{"formula": "monoclinic Hf2ZrCN2", "sg": "C2, #5", "case": "biaxial ε∥ = +2.4%, (001) plane", "xc": "PBE", "lattice constant a [angstrom]": 5.756, "unit-cell edge length b [angstrom]": 9.991, "unit-cell edge length c [angstrom]": 5.562, "density ρ [g cm⁻³]": 10.79, "⟨dNN⟩ [angstrom]": 2.297, "d_min(Hf–first shell) [angstrom]": 2.286}
{"formula": "cubic Laves phase CaAl2", "xc": "r2SCAN", "lattice constant a [angstrom]": 7.986, "density ρ [g cm⁻³]": 2.453, "⟨dNN⟩ [angstrom]": 2.986, "lab value": "a = 8.04 Å (C15 (Cu2Mg type), diffraction), density = 2.405 g/cm³ (X-ray density)"}
{"formula": "monoclinic HgZn5S4Se2", "sg": "Cm, #8", "case": "biaxial ε∥ = +1%, (001) plane", "xc": "r2SCAN", "lattice constant a [angstrom]": 20.72, "unit-cell edge length b [angstrom]": 3.943, "unit-cell edge length c [angstrom]": 6.415, "density ρ [g cm⁻³]": 5.155, "⟨dNN⟩ [angstrom]": 2.383, "d_min(Hg–first shell) [angstrom]": 2.529}
{"formula": "HfWO4", "sg": "P4/mmm", "case": "+1% biaxial strain in the (110) plane", "xc": "PBEsol", "lattice constant a [angstrom]": 3.539, "unit-cell edge length c [angstrom]": 4.905, "density ρ [g cm⁻³]": 11.52, "⟨dNN⟩ [angstrom]": 2.135, "d_min(W–first shell) [angstrom]": 2.126, "largest W–ligand distance in the first coordination shell [angstrom]": 2.126}
{"formula": "orthorhombic MoZr2TiSi8", "sg": "Amm2, #38", "xc": "r2SCAN", "lattice constant a [angstrom]": 7.215, "unit-cell edge length b [angstrom]": 3.597, "unit-cell edge length c [angstrom]": 14.23, "density ρ [g cm⁻³]": 4.954, "⟨dNN⟩ [angstrom]": 2.525, "d_min(Si–first shell) [angstrom]": 2.381}
{"formula": "Bi2AlN3", "sg": "P-3m1", "case": "at 3 GPa", "xc": "PBE", "lattice constant a [angstrom]": 3.337, "unit-cell edge length c [angstrom]": 8.613, "density ρ [g cm⁻³]": 9.733, "⟨dNN⟩ [angstrom]": 2.335, "average nearest-neighbor distance at the 6-coordinate Bi site [angstrom]": 2.533}
{"formula": "TmFe6Ga6", "sg": "Immm", "xc": "PBE", "lattice constant a [angstrom]": 5.017, "unit-cell edge length b [angstrom]": 8.478, "unit-cell edge length c [angstrom]": 8.638}
{"formula": "rhombohedral ordered Sc0.6In0.4N", "sg": "R-3m, #166", "case": "biaxial ε∥ = -1.2%, (0001) plane", "xc": "PBEsol", "lattice constant a [angstrom]": 3.195, "unit-cell edge length c [angstrom]": 39.17, "density ρ [g cm⁻³]": 6.252, "⟨dNN⟩ [angstrom]": 2.242, "d_min(N–first shell) [angstrom]": 2.222, "largest N–ligand distance in the first coordination shell [angstrom]": 2.302}
{"formula": "cubic Mn8Fe4B", "sg": "Fd-3m, #227", "xc": "PBE", "lattice constant a [angstrom]": 10.76}
{"formula": "orthorhombic ordered Mg0.5Zn0.5O", "sg": "Pmc21, #26", "case": "uniaxially strained by +0.8% along [100]", "xc": "PBEsol", "lattice constant a [angstrom]": 3.299, "unit-cell edge length b [angstrom]": 5.594, "unit-cell edge length c [angstrom]": 5.149, "density ρ [g cm⁻³]": 4.253, "⟨dNN⟩ [angstrom]": 1.970, "d_min(O–first shell) [angstrom]": 1.965}
{"formula": "delta-MoN", "sg": "P63mc", "case": "+1% biaxial strain in the (0001) plane", "xc": "PBE", "lattice constant a [angstrom]": 5.811, "unit-cell edge length c [angstrom]": 5.628, "density ρ [g cm⁻³]": 8.876, "⟨dNN⟩ [angstrom]": 2.153, "d_min(Mo–first shell) [angstrom]": 2.139, "largest Mo–ligand distance in the first coordination shell [angstrom]": 2.235, "lab value": "unstrained MoN (hexagonal): density = 9.2 g/cm³ (298 K); unstrained MoN (hexagonal, N superlattice, P63mc): a = 5.725, c = 5.608 Å"}
{"formula": "trigonal PtAuNi2Si2", "sg": "P3m1, #156", "case": "biaxial ε∥ = -0.5%, (0001) plane", "xc": "LDA", "lattice constant a [angstrom]": 3.816, "unit-cell edge length c [angstrom]": 6.387, "density ρ [g cm⁻³]": 11.66, "⟨dNN⟩ [angstrom]": 2.303, "d_min(Ni–first shell) [angstrom]": 2.173, "largest Ni–ligand distance in the first coordination shell [angstrom]": 2.893}
{"formula": "cubic ordered InSb0.25As0.75", "sg": "P-43m, #215", "xc": "PBEsol", "lattice constant a [angstrom]": 6.200, "density ρ [g cm⁻³]": 5.614, "⟨dNN⟩ [angstrom]": 2.671}
{"formula": "R8 Si", "sg": "R-3, #148", "xc": "PBE", "lattice constant a [angstrom]": 9.459, "unit-cell edge length c [angstrom]": 5.664, "density ρ [g cm⁻³]": 2.550, "⟨dNN⟩ [angstrom]": 2.368, "d_min(Si–first shell) [angstrom]": 2.363, "largest Si–ligand distance in the first coordination shell [angstrom]": 2.427, "lab value": "Si (phase not stated): density = 2.33 g/cm³ (p+ diffused layer)"}
{"formula": "orthorhombic W2IrPt", "sg": "Pmm2, #25", "xc": "PBE", "lattice constant a [angstrom]": 2.779, "unit-cell edge length b [angstrom]": 4.491, "unit-cell edge length c [angstrom]": 4.914, "density ρ [g cm⁻³]": 20.45, "⟨dNN⟩ [angstrom]": 2.755}
{"formula": "orthorhombic ordered Ge0.5SiSn0.5C", "sg": "Imm2, #44", "xc": "r2SCAN", "lattice constant a [angstrom]": 3.114, "unit-cell edge length b [angstrom]": 11.48, "unit-cell edge length c [angstrom]": 4.973, "density ρ [g cm⁻³]": 5.074, "⟨dNN⟩ [angstrom]": 2.047, "d_min(Sn–first shell) [angstrom]": 2.401}
{"formula": "rhombohedral CdSnO3", "sg": "R32, #155", "case": "uniaxially strained by +2.25% along [1-100]", "xc": "PBEsol", "lattice constant a [angstrom]": 5.658, "unit-cell edge length c [angstrom]": 14.35, "density ρ [g cm⁻³]": 7.115, "⟨dNN⟩ [angstrom]": 2.112, "d_min(O–first shell) [angstrom]": 2.061, "largest O–ligand distance in the first coordination shell [angstrom]": 2.213, "lab value": "unstrained CdSnO3 (perovskite type, Pnma): density = 7.615 g/cm³ (X-ray cell volume)"}
{"formula": "monoclinic ordered In0.5Ga0.25Al0.25P0.5As0.5", "sg": "Pm, #6", "case": "ordering with Pm symmetry, 46% of pairs unlike", "xc": "PBE", "lattice constant a [angstrom]": 6.796, "unit-cell edge length b [angstrom]": 4.120, "unit-cell edge length c [angstrom]": 7.140, "density ρ [g cm⁻³]": 4.470, "⟨dNN⟩ [angstrom]": 2.468}
{"formula": "orthorhombic RuRhCo2Al4", "sg": "Pmm2, #25", "case": "uniaxially strained by +1% along [001]", "xc": "PBEsol", "lattice constant a [angstrom]": 2.919, "unit-cell edge length b [angstrom]": 4.089, "unit-cell edge length c [angstrom]": 16.52, "density ρ [g cm⁻³]": 7.238, "⟨dNN⟩ [angstrom]": 2.482, "d_min(Co–first shell) [angstrom]": 2.432}
{"formula": "orthorhombic ordered Zr0.25Ti0.75Si2", "sg": "C222, #21", "case": "uniaxially strained by -1% along [100]", "xc": "PBEsol", "lattice constant a [angstrom]": 8.219, "unit-cell edge length b [angstrom]": 8.639, "unit-cell edge length c [angstrom]": 4.845, "density ρ [g cm⁻³]": 4.435, "⟨dNN⟩ [angstrom]": 2.544, "d_min(Si–first shell) [angstrom]": 2.514}
{"formula": "hexagonal ZrMoTe4", "sg": "P-6m2, #187", "case": "biaxial ε∥ = +1.5%, (0001) plane", "xc": "rev-vdW-DF2", "lattice constant a [angstrom]": 3.768, "unit-cell edge length c [angstrom]": 13.84, "density ρ [g cm⁻³]": 6.807, "⟨dNN⟩ [angstrom]": 2.838, "d_min(Mo–first shell) [angstrom]": 2.784, "largest Mo–ligand distance in the first coordination shell [angstrom]": 2.784}
{"formula": "monoclinic Hf3SiO8", "sg": "P2/m, #10", "case": "at a pressure of 10 GPa", "xc": "r2SCAN", "lattice constant a [angstrom]": 4.566, "unit-cell edge length b [angstrom]": 3.079, "unit-cell edge length c [angstrom]": 9.240, "density ρ [g cm⁻³]": 8.843, "⟨dNN⟩ [angstrom]": 1.925, "average nearest-neighbor distance at the 6-coordinate Hf site [angstrom]": 2.042}
{"formula": "YGaTe2H2", "sg": "Pmm2", "xc": "PBEsol", "lattice constant a [angstrom]": 3.461, "unit-cell edge length b [angstrom]": 4.191, "unit-cell edge length c [angstrom]": 7.876, "density ρ [g cm⁻³]": 6.045, "⟨dNN⟩ [angstrom]": 2.303}
{"formula": "monoclinic Pb3SSe2", "sg": "C2/m, #12", "case": "biaxial ε∥ = +2.4%, (001) plane", "xc": "r2SCAN", "lattice constant a [angstrom]": 7.661, "unit-cell edge length b [angstrom]": 13.27, "unit-cell edge length c [angstrom]": 4.281, "density ρ [g cm⁻³]": 7.705, "⟨dNN⟩ [angstrom]": 3.051, "d_min(Se–first shell) [angstrom]": 3.083}